First-principles data

Pb₆O (space group P3̄1c); DFT-PBE; V/N 29 Å³ per atom
Ag4Cd2CS2 (space group P4/mmm), at 1.5 GPa; DFT-PBEsol; V/N 17 Å³ per atom
VF₂Cl (space group P4/mmm); DFT-PBE; total magnetic moment per atom 0.5 Bohr magnetons per atom
WMoN₂ (space group P3̄m1); DFT-PBE (remark: doubtful: it includes the strain energy of another functional's geometry); formation energy -0.3 eV atom⁻¹
boron antimonide (BSb) (space group P4/nmm); DFT (LDA) (remark: doubtful); density of states within about 0.2 eV of the Fermi energy 0.342 states/eV per atom; mean Fermi speed 9.051 10⁵ m/s
Ba₂ZrTiO₆ (space group Pmm2), -2.25% (001) biaxial strain, out-of-plane dimension fixed; MACE-MPA-0 (machine-learned potential); E(ε) − E(0) 17.83 meV atom⁻¹; average of the two in-plane principal stresses (tension taken as positive) -9.300 GPa
rutile GeO2 (space group P42/mnm); DFT-PBEsol; density ρ 6.106 g/cc; a-axis lattice constant 4.435 Å; cell parameter along the c axis 2.893 Å [lab value: density = 6.239 g/cm³ (α, tetragonal, 293 K), a = 4.395, c = 2.859 Å (rutile)]
indium(III) chloride (InCl₃), ultrathin sheet; rSCAN; computed bandgap energy 4.6 eV
Al₂AsSb (space group P3m1); PET-MAD-S 1.6 (machine-learned potential) (remark: without LO-TO splitting); maximum zone-center phonon frequency (no LO-TO splitting) 351 1/cm
Li₂BaTa₂O₇ (space group I4/mmm), under uniaxial strain of -0.75% in the [110] direction; DFT (r2SCAN); ⟨ε⊥⟩ 0.315 %
Li₂AuAgSn₂ (space group P6̄m2), +1% (0001) biaxial strain; DFT-PBE; computed bandgap energy 0.0 eV
In₂SeS (space group P6̄m2); PBE+D3(BJ); directional harmonic mean hole mass ⟨1/mh*⟩⁻¹ 0.176 m_e
FeCo₅Pt₆ (space group Cmmm), +3% (001) biaxial strain, out-of-plane dimension fixed; DFT-PBE; mean nearest-neighbor separation 2.693 Å; minimum first-shell distance around Pt 2.693 Å; maximum first-shell Pt–neighbour separation r_max 2.794 Å
Sr2ZrTiO6 (space group I4/m); DFT-PBEsol; static dielectric constant ε0 74
YInN₂ (space group R3̄m); PET-OMAD-S (machine-learned potential); arithmetic mean of the Voigt and Reuss shear moduli 83.88 GPa; isotropic Young's modulus in the Voigt–Reuss–Hill (VRH) scheme 215.4 GPa; C11 317.3 GPa; C12 112.9 GPa; C13 91.65 GPa; C33 277.2 GPa
nickel(II) hexafluoroantimonate (NiSb₂F₁₂) (space group I4̄2d); DFT (r2SCAN); largest on-site spin moment 1.810 μB